formula & case & method & remark & ⁶⁷Zn quadrupole coupling constant (C_Q) [MHz] & electric-field-gradient (EFG) asymmetry η \\
\hline
low-density non-crystalline InGaZnO$_4$ (mass density 5.24 g/cm³) & Zn atom (bonded to 5 O at 1.92 to 2.26 Å), pristine, quenched model 2 & r2SCAN & such values missed their lab check; a learned potential made the glass & -13.3 & 0.05 \\